DFT results

Task: estimate the HSE06-D3//r2SCAN+rVV10 result for NMe3 adsorbed on β-Si3N4(0001) with 6.0 F and 6.0 NH per nm² (molecular adsorbate, areal density 0.67 nm⁻²) (remark: not checked against measurements).
Answer: adsorption energy (negative if bound) -0.52 eV

Q: What does RPBE//rev-vdW-DF2 give for Ni(PF3)4 adsorbed on Al/Ni-terminated NiAl(110) precovered with 21.9 Ni per nm² (1.64 nm² cell) (remark: the same calculation in rev-vdW-DF2 missed its lab check on clean surfaces; may include the slab's own magnetism; the program warned about an electronic state)?
A: The adsorption energy (negative if bound) is 0.33 eV and the change in adsorption energy from the clean surface (positive if weaker) is 0.15 eV.

Q: What does r2SCAN+rVV10//rev-vdW-DF2 give for CH2CO adsorbed on the Mo (321) facet (remark: the same calculation in rev-vdW-DF2 missed its lab check)?
A: The adsorption energy (negative if bound) is -3.30 eV and the formation energy (against CH4(g), H2O(g) and H2(g)) is 0.99 eV.

Q: What does RPBE-D3//r2SCAN+rVV10 give for octafluorocyclobutane adsorbed on bare α-quartz SiO2(0001), closed by siloxane bridges (molecular adsorbate, areal density 0.70 nm⁻²) (remark: not checked against measurements)?
A: The adsorption energy (negative if bound) is -0.20 eV.

Task: estimate the ωB97M-V//r2SCAN+rVV10 result for acetylacetone (enol) adsorbed on amorphous Si2N2O with 1.7 NH2, 3.4 OH and 3.4 NH per nm² (molecular adsorbate, areal density 0.85 nm⁻²) (remark: not checked against measurements; one small patch, and a learned potential made the glass; the surface is metastable, as it has a lower form).
Answer: adsorption energy (negative if bound) -0.86 eV

Q: What does optB88-vdW//rev-vdW-DF2 give for CH3C(CH3)NC(CH3)O adsorbed on the Cu (111) facet (remark: the same calculation in rev-vdW-DF2 missed its lab check)?
A: The adsorption energy (negative if bound) is -0.88 eV and the formation energy (against CH4(g), NH3(g), H2O(g) and H2(g)) is 4.64 eV.

Task: estimate the HSE06-D3//r2SCAN+rVV10 result for SiH4 on clean Ge(100)-p(2×2) with buckled dimers (molecular adsorbate, areal density 0.78 nm⁻²) (remark: the same calculation in r2SCAN+rVV10 missed its lab check).
Answer: adsorption energy (negative if bound) -0.48 eV

Q: What does vdW-DF2 give for RuCp2 adsorbed on TiN(111), with a full layer of NH in the places of the next N (molecular adsorbate, areal density 1.08 nm⁻²) (remark: not checked against measurements; an idealized termination)?
A: The adsorption energy (negative if bound) is -0.52 eV.

Q: What does r2SCAN+rVV10//rev-vdW-DF2 give for CH3F(ads) on the mixed Mo–Si termination of tetragonal MoSi2(110) (remark: the same calculation in rev-vdW-DF2 missed its lab check)?
A: The adsorption energy (negative if bound) is -0.51 eV and the formation energy (against CH4(g), HF(g) and H2(g)) is 0.69 eV.

Task: estimate the HSE06-D3//r2SCAN+rVV10 result for MoCl5 adsorbed on the clean α-Al2O3(0001) surface (molecular adsorbate, areal density 0.73 nm⁻²) (remark: not checked against measurements; partly dissociated, with a bond stretched by over 18%; at best metastable, as a reacted form is lower in r2SCAN+rVV10; a bond of the surface opens).
Answer: adsorption energy (negative if bound) -3.32 eV

Task: estimate the RPBE//rev-vdW-DF2 result for SiH4 adsorbed on Ru(0001) already carrying 11.8 O adatoms per square nanometre (cell cross-section 1.02 nm^2) (remark: the same calculation in rev-vdW-DF2 missed its lab check on clean surfaces; it may split as it lands).
Answer: adsorption energy (negative if bound) 0.13 eV

Task: estimate the RPBE-D3//r2SCAN+rVV10 result for atomic Cl adsorbed on Si(100)-(2×1), with one Cl on each dimer atom (areal density of adsorbates: 0.85 nm⁻²) (remark: not checked against measurements; a bond of the surface opens).
Answer: adsorption energy (negative if bound) -1.29 eV and adsorption energy (against half a free Cl2 molecule) 0.00 eV